Calculated properties

Rh(hfac)(CO)<sub>2</sub>/CH<sub>3</sub>CH<sub>2</sub>I/H<sub>2</sub> thermal ALD process for Rh on Rh(111), doses: 10 Pa for 2 s then 100 Pa for 10 s then 100 Pa for 10 s, with 5 s purges, hfac: hexafluoroacetylacetonate | a mean-field microkinetic model on RPBE//rev-vdW-DF2 (worse than guessing on published processes) (remark: this model missed its lab check; the model has no sink for the precursor's carbon, so any that stays limits growth; no sign that the precursor is stable; the window has gaps) | highest temperature of the ALD window (scanned from 50 to 400 °C) 400 °C
ZnGaInO<sub>4</sub> (P2/m, monoclinic), fluorine at the oxygen position (FO), Cs-symmetry configuration with q = +1, row-wise Ga–Zn order | RPBE at r2SCAN's lattice | bond length F-Zn (at the defect) 2.131 Å